DFT results

r2SCAN+rVV10 gives the etch step (*N)3Si(NH2) + HF(g) + H2O(g) → (*N)3SiF + H2O(g) + NH3(g) (HF replacing NH2, with H2O as the proton's relay) on β-Si3N4(10-10) with 4.5 NH2 and 4.5 NH per nm² (1.32 nm² cell) (remark: a proton is already shared or passed in the adsorbed state) a zero-point energy term ΔZPE in the reaction barrier from the adsorbed state of -0.04 eV and a ΔZPE for co-adsorption of both molecules prior to reaction of 0.21 eV.
r2SCAN+rVV10 gives the reaction CCl4(g) → CCl3* + Cl* (dissociative adsorption; CCl3 goes to the As atom and Cl to the Ga atom) at two bonded surface atoms (bare Ga and bare As) on bare GaAs(110) surface (1.35 nm² cell) a ZPE shift of the forward reaction barrier, from the adsorbed state of -0.03 eV, a zero-point vibrational contribution to the energy of the activated complex, relative to the separated reactants of -0.02 eV, a zero-point correction to E_ads before reaction of 0.01 eV and a ZPE correction to the reaction energy, separated reactants → product of 0.01 eV.
r2SCAN+rVV10 gives the etch step (*Si)(*SiF)SiF2 + H2O(g) → (*Si)SiF2(OH) + *SiHF (H2O breaking the Si-Si chain bond; once the site has reacted with 1 F2) on fluorine-terminated silicon (110) with one Si-F bond per top-layer atom (1.25 nm² cell) a zero-point energy term ΔZPE in the reaction barrier from the adsorbed state of -0.11 eV, a zero-point energy difference, transition state minus isolated reactants of -0.02 eV, a ΔZPE for reactant adsorption of 0.09 eV and a zero-point energy correction to the reaction energy relative to the separated reactants of 0.05 eV.
r2SCAN+rVV10 predicts that the reaction GeH2* → GeH* + H* (decomposition of an adsorbed fragment; the group's H moves to a surface Ge atom that is bonded to its site) bridging neighbouring atoms of two dimers in one row (Ge and Ge) on Ge(001) 2×1 surface without co-adsorbates (2.56 nm² cell) (remark: other bonds change too; the surface rearranged as it relaxed) has a ZPVE correction to the activation barrier of -0.05 eV and a difference in zero-point energy between products and reactants (products minus reactants) of -0.03 eV.
r2SCAN+rVV10 gives the ligand transfer F* + AlCl(CH3)2 → CH3* + AlFCl(CH3), which hands CH3 to a top Zr atom (originally bonded to 6 F) on (-111) face of β-ZrF4 (1.80 nm² cell) a difference in zero-point energy between the transition state and the adsorbed state (TS minus adsorbed) of 0.01 eV, a zero-point contribution to the energy of the transition state above the separated reactants of 0.06 eV, a ΔZPE of adsorption before reaction of 0.06 eV and a ΔZPE of reaction (separated reactants → separated products) of -0.02 eV.
r2SCAN+rVV10 gives the reaction O-H* + SiMe(OMe)3 → O-SiMe(OMe)2* + MeOH (first ligand exchange) on hydroxylated α-Al2O3(0001) slab carrying 15.3 bridging OH groups per square nanometre (1.37 nm² cell) (remark: the saddle may be that of another motion) a vibrational zero-point contribution to the energy barrier from the adsorbed state of -0.02 eV and a zero-point correction to ETS − E(separated reactants) of 0.00 eV.
r2SCAN+rVV10 gives the reaction O-H* + SiH3(NiPr2) → O-SiH3* + HNiPr2 (first ligand exchange) on α-quartz SiO2(0001) with 9.7 geminal silanols per nm² (1.44 nm² cell) (remark: the saddle covers only part of the step) a ZPE shift of the forward reaction barrier, from the adsorbed state of -0.05 eV and a zero-point vibrational contribution to the energy of the activated complex, relative to the separated reactants of -0.06 eV.
r2SCAN+rVV10 gives the reaction Cl* + H* → HCl(g) (recombinative desorption) at the two atoms of the upper terrace's last dimer (Ge-Cl and Ge-H) on otherwise adsorbate-free Si(001)-(2×1) slab containing rebonded SB steps (4.73 nm² cell) (remark: a structure isn't fully relaxed; the saddle may be that of another motion; the steps were kept buckled, though a level form with spins is lower in some methods) a ZPVE correction to the activation barrier of -0.03 eV.
r2SCAN+rVV10 predicts that the reaction TiCl2* → TiCl* + Cl* (further dissociation; following TiCl4 → TiCl3* + Cl* and then TiCl3* → TiCl2* + Cl*; the grafted Ti is bonded to four Co of the surface) on bare Co(0001) facet (0.84 nm² cell) has a ZPVE correction to the activation barrier of -0.02 eV and a difference in zero-point energy between products and reactants (products minus reactants) of -0.01 eV.
r2SCAN+rVV10 predicts that the reaction PH2C(CH3)3(g) → PHC(CH3)3* + H* (dissociative adsorption; PHC(CH3)3 goes to the In atom and H to the P atom) at two top atoms that face each other across a trough (bare In and bare P) on clean InP(110) (1.47 nm² cell) has a vibrational zero-point contribution to the energy barrier from the adsorbed state of -0.11 eV, a zero-point correction to ETS − E(separated reactants) of -0.09 eV, a zero-point correction to the adsorption energy of the unreacted molecule of 0.02 eV and a ZPE correction to the reaction energy, separated reactants to product of -0.02 eV.
r2SCAN+rVV10 gives the reaction O-Sn(OMe)3* + H2O → O-Sn(OH)(OMe)2* + MeOH (co-reactant's ligand exchange; following O-H* + Sn(OMe)4 → O-Sn(OMe)3* + MeOH; the grafted Sn is bonded to two O and one OH of the surface) on OH-terminated β-Ga2O3(010) with 5.8 terminal OH/nm² plus 5.8 bridging OH/nm² (1.37 nm² cell) a ZPE shift of the forward reaction barrier, from the adsorbed state of -0.08 eV, a zero-point vibrational contribution to the energy of the activated complex, relative to the separated reactants of 0.02 eV, a zero-point correction to E_ads before reaction of 0.11 eV and a ΔZPE of reaction (separated reactants → separated products) of 0.06 eV.
r2SCAN+rVV10 predicts that the reaction O-H* + NbF5 → O-NbF4* + HF (first ligand exchange) on hydroxylated monoclinic HfO2(-111), with 2.3 terminal OH and 2.3 bridging OH per nm² (1.31 nm² cell) (remark: other bonds change too) has a vibrational zero-point contribution to the energy barrier from the adsorbed state of -0.08 eV and a zero-point correction to the adsorption energy of the unreacted molecule of 0.07 eV.
r2SCAN+rVV10 gives the ligand transfer F* + HI → I* + HF, which hands I to a top Sc atom (originally bonded to 5 F) on ScF3(100) at its fivefold site (1.62 nm² cell) (remark: the saddle covers only a later part of the step; the saddle may be that of another motion) a zero-point vibrational energy correction to the reaction barrier from the path's starting geometry of 0.05 eV and a zero-point contribution to the energy of the transition state above the separated reactants of 0.11 eV.
r2SCAN+rVV10 predicts that the etch step (*O)Si(OH)3 + H2O(g) → *OH + Si(OH)4(g) (H2O breaking the last Si-O back bond, with a neighbouring group of the surface as the proton's relay; once the site has reacted with 2 H2O) on Si2N2O (amorphous, surface groups per nm²: 1.7 NH2, 3.4 OH, 3.4 NH) (at the Si that starts bonded to O at 1.62, O at 1.62, O at 1.63 and O at 1.63 Å, whose 1.62 Å bond breaks, 1.18 nm² cell) (remark: one patch of a glass that a learned potential made; one site of one small amorphous model; the surface is metastable, as it has a lower form) has a zero-point energy term ΔZPE in the reaction barrier from the adsorbed state of -0.09 eV, a zero-point energy difference, transition state minus isolated reactants of 0.02 eV and a ΔZPE for reactant adsorption of 0.11 eV.
r2SCAN+rVV10 predicts that the reaction H2Se(g) → SeH* + H* (dissociative adsorption; SeH goes to the In atom and H to the As atom) at two bonded surface atoms (bare In and bare As) on bare InAs(110) surface (1.57 nm² cell) has a ZPE shift of the forward reaction barrier, from the adsorbed state of -0.07 eV, a zero-point vibrational contribution to the energy of the activated complex, relative to the separated reactants of -0.03 eV, a zero-point correction to E_ads before reaction of 0.04 eV and a ZPE correction to the reaction energy, separated reactants → product of 0.04 eV.
r2SCAN+rVV10 predicts that the reaction O-H* + Si2Cl6 → O-Si(SiCl3)Cl2* + HCl (first ligand exchange; SiCl3 = trichlorosilyl) on GaN(0001) with a 3:1 OH:H2O termination of the top-layer Ga atoms (1.05 nm² cell) (remark: a more strongly bound state lies off this path; other bonds change too; the polar slab has an unscreened field) has a ZPE shift of the forward reaction barrier, from the adsorbed state of -0.07 eV and a zero-point correction to E_ads before reaction of 0.08 eV.
r2SCAN+rVV10 gives the reaction NH3 → NH2* + H* (dissociative adsorption) on RuO2(110) clean surface (1.18 nm² cell) (remark: r2SCAN+rVV10's magnetism here may be an artefact) a ZPE shift of the forward reaction barrier, from the adsorbed state of -0.15 eV, a zero-point vibrational contribution to the energy of the activated complex, relative to the separated reactants of 0.00 eV, a zero-point correction to E_ads before reaction of 0.15 eV and a ZPE correction to the reaction energy, separated reactants → product of 0.08 eV.
r2SCAN+rVV10 gives the etch step *MoI + *I → MoI2(g) (the Mo is an adatom, and takes I from the terrace) on Mo(110) with 0.9 I/nm² on the terrace (1.12 nm² cell) a zero-point vibrational energy correction to the activation barrier of -0.01 eV.
r2SCAN+rVV10 predicts that the reaction Ge2H6(g) + Cl* → GeH3* + GeH3Cl(g) (exchange with a surface group; the two bonds swap partners) at a surface Sn atom next to Ge on Cl-covered Ge(001)-2×1 (2.56 nm² cell) (remark: other bonds change too) has a ZPE shift of the forward reaction barrier, from the adsorbed state of -0.09 eV, a zero-point vibrational contribution to the energy of the activated complex, relative to the separated reactants of -0.05 eV and a ΔZPE of reaction (separated reactants → separated products) of 0.02 eV.
r2SCAN+rVV10 predicts that the reaction AlCl3(g) → AlCl2* + Cl* (dissociative adsorption; AlCl2 goes to the In atom and Cl to the N atom) at two bonded surface atoms (bare In and bare N) on bare InN(11-20) surface (1.40 nm² cell) has a ZPE shift of the forward reaction barrier, from the adsorbed state of -0.08 eV, a zero-point vibrational contribution to the energy of the activated complex, relative to the separated reactants of -0.03 eV, a zero-point correction to E_ads before reaction of 0.04 eV and a ZPE correction to the reaction energy, separated reactants → product of 0.01 eV.
r2SCAN+rVV10 gives the reaction H2S(g) → SH* + H* (dissociative adsorption; SH goes to the Al atom and H to the Sb atom) at two bonded surface atoms (bare Al and bare Sb) on bare AlSb(110) surface (1.61 nm² cell) a ZPE shift of the forward reaction barrier, from the adsorbed state of -0.11 eV, a zero-point vibrational contribution to the energy of the activated complex, relative to the separated reactants of -0.04 eV, a zero-point correction to E_ads before reaction of 0.07 eV and a ZPE correction to the reaction energy, separated reactants → product of 0.01 eV.
r2SCAN+rVV10 gives the etch step *GeF2 + *O + HF(g) + HF(g) → *GeF2-F + *O-H + HF(g) (HF splitting its H-F bond over GeF2 and O, with a second HF as the proton's relay) on fluorinated (110) surface of rutile GeO2, with terminal and bridging F at 5.6 and 5.6 nm⁻² respectively (at a site with one Ge that starts bonded to O at 1.84, O at 1.84, O at 1.86, O at 1.86, F at 1.92 and F at 1.92 Å, 1.07 nm² cell) (remark: sensitive to the slab's thickness) a zero-point energy term ΔZPE in the reaction barrier from the adsorbed state of -0.06 eV, a zero-point energy difference, transition state minus isolated reactants of 0.09 eV and a ΔZPE for co-adsorption of both molecules prior to reaction of 0.15 eV.
r2SCAN+rVV10 predicts that the ligand transfer F* + BBr3 → Br* + BFBr2, which hands Br to a top Li atom (originally bonded to 5 F) on LiF(100) (1.18 nm² cell) (remark: the saddle may be that of another motion) has a difference in zero-point energy between the transition state and the adsorbed state (TS minus adsorbed) of 0.01 eV and a zero-point contribution to the energy of the transition state above the separated reactants of -0.02 eV.
r2SCAN+rVV10 predicts that the reaction O-H* + SiH2(NEt2)2 → O-SiH2(NEt2)* + HNEt2 (first ligand exchange) on wurtzite-phase ZnO(10-10) carrying 3.0 terminal OH/nm², 3.0 bridging OH/nm² and 3.0 H2O/nm² (1.34 nm² cell) (remark: crowded by its periodic images) has a ZPE shift of the forward reaction barrier, from the adsorbed state of -0.02 eV and a zero-point vibrational contribution to the energy of the activated complex, relative to the separated reactants of 0.00 eV.